{"formula": "bare Co(0001)", "case": "F atom (bonded to 3 Co of the surface) of reacted MoF6 (split into F5Mo (on Co) and F (on Co)), coverage 1.19 per nm²", "xc": "RPBE ΔSCF on r²SCAN+rVV10 geometries", "remark": "its lab check passed, but had no case like this; other products may be lower", "core-level F 1s binding energy (from the Fermi level, calibrated to one measured line) [eV]": 683.59}
{"formula": "SiPh(OMe)3 adsorbed on bare Cu(111)", "case": "coverage 0.67 per nm², intact", "xc": "r²SCAN+rVV10", "deformation energy of the surface [eV]": 0.08, "deformation energy of the adsorbate [eV]": 0.15, "interaction energy of the deformed adsorbate and surface [eV]": -1.72, "nonlocal dispersion term of the adsorption energy [eV]": -0.99}
{"formula": "one N atom replacing one O atom in a-InGaZnO₄", "case": "at an O site originally bonded to Ga at 1.81 Å, Zn at 2.00 Å, In at 2.10 Å", "xc": "r2SCAN meta-GGA", "remark": "a learned potential made the glass; not checked against measurements, and a related check on crystals missed; a single hole may be bound too weakly; one site in one model", "effective correlation energy U [eV]": 0.26}
{"formula": "diamond cubic Si", "case": "V(Si)-Al(Si) associate, charge -2, spin 1/2, about C2h symmetry, nucleus: Si with 3 Si at 2.35 to 2.41 Å and 1 Al at 2.70 Å, 3.62 Å from the atom with the most spin, mean of 2 alike", "xc": "PBEsol on HSE06 geometries", "net spin on the atom (in its Voronoi cell) [electrons]": 0.005}
{"formula": "an O vacancy with added 2 F near the interface of amorphous SiO2 on amorphous InGaZnO4 (model 2)", "case": "0.5 Å into the amorphous InGaZnO4 from interface 1", "xc": "HSE06 hybrid DFT", "remark": "one site in one model; includes a wider rearrangement of the stack; not checked against measurements", "binding energy (positive if bound) relative to 2 free F atoms (charge 0 before and after) [eV]": 10.50}
{"formula": "gas-phase reaction PdOCl⁻ → PdCl⁻ + O", "xc": "ωB97M-V//ωB97X-D3(BJ)", "remark": "not checked against measurements", "dissociation energy at 0 K [eV]": 3.58}
{"formula": "a Si vacancy near the interface of Si3N4 on Si(001)", "case": "3.8 Å into the Si from interface 2, at a site bonded to 4 Si", "xc": "TASK", "remark": "one site in one model; one charge is only metastable; a nearby site is lower; a lower state of another sort isn't counted; includes a wider rearrangement of the stack; not converged with the cell's size; the same calculation in HSE06 missed its lab check", "transition level above valence band of Si (+2/+1) [eV]": -0.52}
{"formula": "gas-phase dissociative electron attachment e⁻ + GeMeEt → GeEt⁻ + CH3", "xc": "PBE0-D3(BJ)//ωB97X-D3(BJ)", "remark": "not checked against measurements", "thermochemical threshold energy at 0 K [eV]": 1.76}
{"formula": "gas-phase reaction TiEt(NMe2)3 → TiH(NMe2)3 + C2H4", "xc": "transition-state theory on ωB97M(2)//PBE0-D3(BJ)", "remark": "not checked against measurements", "log10 of the high-pressure rate constant in s⁻¹ (200 °C)": -4.9, "log10 of the high-pressure rate constant in s⁻¹ (300 °C)": -1.8, "log10 of the high-pressure rate constant in s⁻¹ (400 °C)": 0.4}
{"formula": "vacancy-compensated Sr-doped Pca2₁ ZrO₂, Sr on 6.25% of cation sites and vacancies on 3.12% of O sites", "case": "(001) film at -2% biaxial strain, one quasi-random Zr30Sr2O62 cell, single domain, axis 1 the long one and 3 along the polarization as counted from fluorite", "xc": "r²SCAN+rVV10", "remark": "functionals disagree widely", "clamped-ion piezoelectric constant e33 [C/m²]": 0.58, "internal-strain part of the piezoelectric constant e33 [C/m²]": -1.72}
{"formula": "α-cristobalite SiO₂(101) slab with single (Q3) silanols at a coverage of 4.9 nm⁻²", "case": "O atom (in Br2HHfO; bonded to H and Hf; donating an H bond to O) of the adsorbed product of the step O-HfBr3* + H2O → O-HfBr2(OH)* + HBr (earlier: HfBr4 binds at O-H and loses Br as HBr), coverage 0.61 per nm²", "xc": "PBEsol ΔSCF on r²SCAN+rVV10 geometries", "remark": "its lab check passed, but had no case like this; the product may have lower forms", "core-level O 1s binding energy (from the vacuum level of the adsorbate-free surface, calibrated to one measured line) [eV]": 536.95, "core-level O 1s binding-energy shift (relative to the substrate's own line) [eV]": -0.99}
{"formula": "the gas-phase reaction Mo(CH2CHCH2)4 → Mo(CH2CHCH2)3 + CH2CHCH2", "xc": "a collision-limit estimate on ωB97M-V//PBE0-D3(BJ) with Lindemann falloff", "remark": "not checked against measurements; unsure, as CCSD(T) disagrees", "log10 of an upper bound on the rate constant in s⁻¹ (300 °C, in 100 Pa of N2)": 4.2}
{"formula": "clean TiN(100) surface", "case": "reaction [CH3O]* + Hf(NMe2)4 → NMe2* + [CH3O]Hf(NMe2)3 (Hf(NMe2)4 = tetrakis(dimethylamido)hafnium) at a full inhibitor layer of trimethoxy(propyl)silane (bound by Si(nPr)(OMe)3 → SiC5H13O2* + CH3O*; 1.7 per nm²), less one molecule per cell,, 1.78 nm² cell", "xc": "r²SCAN+rVV10", "remark": "not checked against measurements", "reaction energy (from the separated reactants to the separated products) [eV]": -0.02}
{"formula": "Ru(0001) with 4.0×10¹⁴ cm⁻² F adsorbed on the terrace", "case": "etch step *RuO3 + *F → RuO3F(g) (the Ru is an adatom, and takes F from the terrace), 1.01 nm² cell", "xc": "r²SCAN+rVV10", "remark": "other bonds change too; the open-shell product is less sure", "zero-point correction to the reaction energy (to the separated products) [eV]": -0.03}
{"formula": "the reaction 3 Ir(CH2CHCH2)(CO)3(g) + 5 SiH4(g) → Ir3Si5(s) + 3 CH3CHCH2(g) + 9 CO(g) + 17/2 H2(g)", "xc": "optB88-vdW//rev-vdW-DF2", "remark": "this method missed its lab check, putting depositions too far uphill", "electronic reaction energy [eV]": -1.24, "reaction free energy with each gas at 1 bar (200 °C) [eV]": -9.29, "reaction free energy with each gas at 1 bar (300 °C) [eV]": -10.85, "reaction free energy with each gas at 1 bar (400 °C) [eV]": -12.42}
{"formula": "gaseous FeI2(CO)", "case": "name: carbonyldiiodoiron", "xc": "ωB97M-V//ωB97X-D3(BJ)", "remark": "not checked against measurements", "adiabatic electron affinity [eV]": 2.74}
{"formula": "cubic Nb", "sg": "Im3̄m, No. 229", "case": "suspended (111)-oriented film, 0.48 nm in thickness,, 5 atomic layers, 300 K, current along [10-1]", "xc": "RPBE on rescaled r²SCAN geometries", "remark": "not checked against measurements", "ballistic conductance per width (Fermi level shifted by -0.2 eV) [G₀/nm]": 4.01, "ballistic conductance per width (Fermi level shifted by -0.1 eV) [G₀/nm]": 3.70, "ballistic conductance per width (Fermi level shifted by +0.1 eV) [G₀/nm]": 4.11, "ballistic conductance per width (Fermi level shifted by +0.2 eV) [G₀/nm]": 4.72}
{"formula": "AlN(101̄0) fully covered with Al–NH₂ and N–H groups (one adsorbate per top-layer Al or N)", "case": "band of the wag of NH2 bonded to Al (3 modes per cell) at the reacting site after the step N-H* + MoO2Cl2 → N-MoO2Cl* + HCl, 0.9 nm² cell", "xc": "r²SCAN+rVV10", "remark": "the product may have lower forms; less sure, as it couples to atoms that were held", "harmonic wavenumber of the band's lowest mode [cm-1]": 637, "harmonic wavenumber of the band's highest mode [cm-1]": 678, "harmonic wavenumber (as seen by a field normal to the surface) [cm-1]": 640, "harmonic wavenumber (as seen by a field parallel to the surface) [cm-1]": 656}
{"formula": "reaction cyclo[CCHCHCHCHCH]* → cyclo[CCCHCHCHCH]* + H* on Mo/N-terminated β-Mo2N(001)", "xc": "harmonic transition-state theory on r²SCAN+rVV10//rev-vdW-DF2", "remark": "the same calculation in rev-vdW-DF2 missed its lab check on barriers", "log10 of the forward rate constant in s⁻¹ (200 °C)": 9.4, "log10 of the forward rate constant in s⁻¹ (300 °C)": 10.1, "log10 of the forward rate constant in s⁻¹ (400 °C)": 10.6, "log10 of the backward rate constant in s⁻¹ (300 °C, per site at unit coverages)": 8.2}
{"formula": "elementary step CH₃CH* + * → CH₃C* + H* on Mo(110)", "xc": "rev-vdW-DF2", "C-H distance in the transition state (breaking bond) [Å]": 1.47, "magnitude of the transition state's imaginary frequency (rigid slab) [cm-1]": 803, "net Bader charge on the adsorbate in the transition state [e]": -0.90, "zero-point correction to the forward barrier [eV]": -0.09}
{"formula": "In on Al's site near the interface of amorphous Al2O3 on amorphous InGaZnO4", "case": "1.4 Å into the amorphous Al2O3 from interface 1, at a site bonded to 4 O, Fermi level at the VBM of amorphous InGaZnO4, against tetragonal In and fcc Al", "xc": "HSE06 hybrid DFT", "remark": "one site in one model; a hybrid's energy for a metal is a doubtful reference; not checked against measurements", "formation energy (charge 0) [eV]": 3.98}
{"formula": "CuAu-ordered GaAlAs2", "sg": "P-4m2", "case": "Cd on Al's site, an ordered alloy, with the pure elements as reservoirs", "xc": "r²SCAN with HSE06 band edges", "remark": "not checked against measurements", "formation energy with Fermi level in mid gap [eV]": 1.21, "most stable charge with Fermi level in mid gap [e]": -1}
{"formula": "glassy Ta₂O₅", "case": "one He atom", "xc": "rev-vdW-DF2 on r²SCAN+rVV10 geometries", "remark": "not checked against measurements; a learned potential made the glass; in some cells the barrier is only a lower bound for its path", "barrier to permeation (highest point of the easiest path through the glass, relative to the free gas, median over 5 cells) [eV]": 0.90, "barrier to diffusion (highest point of the easiest path through the glass, relative to the lowest site, median over 5 cells) [eV]": 0.91}
{"formula": "single Mo atom on suspended single-layer GaSe with one V_Se in the top face", "xc": "r²SCAN+rVV10", "remark": "this method missed its lab check", "binding energy (at its deepest site, against the free atom, positive if bound) [eV]": 4.95, "energy relative to bulk Mo (at its deepest site) [eV]": 1.04, "energy relative to an adatom on the pristine sheet (at its deepest site) [eV]": -4.31}